formula; system; functional; remark; log10 of an upper bound on the high-pressure rate constant in s⁻¹ (200 °C); log10 of an upper bound on the high-pressure rate constant in s⁻¹ (300 °C); log10 of an upper bound on the high-pressure rate constant in s⁻¹ (400 °C)
gas-phase reaction [Mg(vinyl)2]2 → 2 Mg(vinyl)2; -; a collision-limit estimate on CCSD(T)//PBE0-D3(BJ); not checked against measurements; 3.9; 6.6; 8.6
the gas-phase reaction GeMe3(NEt2) → GeMe3 + NEt2; -; a collision-limit estimate on ωB97M(2)//PBE0-D3(BJ); not checked against measurements; -15.6; -9.4; -5.1
gas-phase reaction Si(tBu)F3 → SiF3 + tBu; -; a collision-limit estimate on CCSD(T)//PBE0-D3(BJ); not checked against measurements; -22.3; -14.8; -9.6
gas-phase reaction V(NEt2)4 → V(NEt2)3 + NEt2; -; a collision-limit estimate on PBE0-D3(BJ); not checked against measurements; -8.8; -3.6; 0.0
gas-phase reaction Al(dmamp)3 → Al(dmamp)2 + dmamp; dmamp: 1-dimethylamino-2-methyl-2-propoxo; a collision-limit estimate on ωB97M-V//PBE0-D3(BJ); not checked against measurements; -36.5; -26.3; -19.2
gas-phase reaction In(Me-amd) → In + Me-amd; Me-amd: N,N'-dimethylacetamidinato; a collision-limit estimate on ωB97M(2)//PBE0-D3(BJ); "not checked against measurements; spin-orbit coupling is treated only roughly"; -19.2; -13.0; -8.7
gas-phase reaction GeMe3(NEt2) → GeMe2(NEt2) + Me; -; a collision-limit estimate on ωB97M-V//PBE0-D3(BJ); not checked against measurements; -17.0; -10.8; -6.5
gas-phase reaction WO2(OMe)2 → WO2(OMe) + OMe; -; a collision-limit estimate on CCSD(T)//PBE0-D3(BJ); not checked against measurements; -29.9; -21.3; -15.3
the gas-phase reaction AlCl2(NHtBu) → AlCl2 + NHtBu; -; a collision-limit estimate on ωB97M-V//PBE0-D3(BJ); not checked against measurements; -26.9; -18.7; -13.0
gas-phase reaction Pt(CO)3(PEt3) → Pt(CO)2(PEt3) + CO; -; a collision-limit estimate on r2SCAN-D4//PBE0-D3(BJ); not checked against measurements; 8.8; 10.5; 11.7
the gas-phase reaction Ir(dmamp)3 → Ir(dmamp)2 + dmamp; dmamp: 1-dimethylamino-2-methyl-2-propoxo; a collision-limit estimate on ωB97M(2)//PBE0-D3(BJ); "not checked against measurements; the functionals disagree widely"; -2.4; 2.0; 5.0
the gas-phase reaction Ni(allyl)(hfac) → Ni(hfac) + allyl; hfac: hexafluoroacetylacetonato; a collision-limit estimate on ωB97M-V//PBE0-D3(BJ); "not checked against measurements; unsure, as CCSD(T) disagrees"; -6.3; -1.7; 1.6